compound, space group, case, method, remark, electron band mass [m0], measured
NaYSSe, R3m, -, AM05, -, 0.53, -
nitrogen (N), C2/c, 4 GPa, r2SCAN+D3(BJ), -, 1.35, -
ScN, P42/mnm, on the lattice of GaN, HSE06, -, 0.46, -
2H-tin disulfide, -, sheared by +3.6% between the [1-100] and [11-20] axes, LDA, -, 0.42, -
MgSnN2, R-3m, -, LDA, -, 0.18, -
Cu2SiSe3, Cc, -, r²SCAN, -, 0.12, -
KCdFBrCl, Cm, -, GGA-PBEsol, -, 0.42, -
Ba2AuO2F, R-3m, -, TASK, -, 0.76, -
Cs2HfF6, Fm-3m, -, LDA, -, 0.47, -
SnTiF6, Fm-3m, -, optB86b-vdW, doubtful, 4.87, -
BaLaBS4, C2/m, -, vdW-DF-C09, -, 0.82, -
Mg2AgO6I, R3, R3 order with 88% unlike pairs, r²SCAN, -, 0.36, -
C24H16F4I2N2, P-1, "uniaxial strain ∥ [010]: +2.4%, transverse dimensions constant", HSE06+D3(BJ), doubtful, 6.08, -
Lu2CCl2, P-3m1, at the lattice parameters of Sc2CCl2, LDA, -, 0.28, -
NiPbCl6, R-3, -, r²SCAN, -, 0.73, -
AgSbS16F6, C2/c, 0.5 GPa, r2SCAN+D3(BJ), doubtful: two programs disagree under rVV10, 1.94, -
InBiNb2O8, I-4, -, HSE06, -, 1.10, -
columbite-type tin dioxide, -, under biaxial strain of -1.5% in the (100) plane, HSE06, -, 0.22, unstrained SnO2 (P42/mnm): electron mass = 0.3 m_e (density-of-states)
CsNa2As, Fm-3m, -, HSEsol, -, 0.12, -
Cs2InSb, P21/m, -1% uniaxial strain along [010], r²SCAN, doubtful, 1.01, -
ordered Cd0.5Zn0.5PbO2, Imm2, -, LDA, -, 0.26, -
K5AgO2Se, P4/mmm, +2% strain applied along the [001] axis, HISS, -, 0.63, -
Cs3Tl2GaO6, C2/m, under biaxial strain of -0.75% in the (010) plane, GGA-PBEsol, -, 0.28, -
BaSiTe3, C2/m, -, PBEsol+D3(BJ), doubtful, 0.75, -
ordered Ag2CdSn0.5Ge0.5S4, Pm, -, GGA-PBEsol, -, 0.09, -
cubic double perovskite Sr2WCdO6, -, -, r2SCAN+D3(BJ), -, 2.14, -
Li4Nb4SO7, Cm, "+2.25% equibiaxial strain in (001), other strain components zero", BEEF-vdW, doubtful, 2.92, -
C8H12S4, P-1, 0.5 GPa, r2SCAN+rVV10, -, 2.32, -
In4Ta2O11, P-1, at the lattice parameters of Bi4Ta2O11, r²SCAN, -, 0.38, -
C3H3BrN2O3, P21/m, "+1% equibiaxial strain in (001), other strain components zero", r2SCAN+rVV10, -, 4.46, -
ordered K0.25Rb0.75LiTe, I4mm, under biaxial strain of -1.5% in the (001) plane, LDA, -, 0.23, -
Li10Zn4O9, P42/nmc, "+1.5% biaxial strain in the (001) plane, other dimensions held", SG4, -, 0.48, -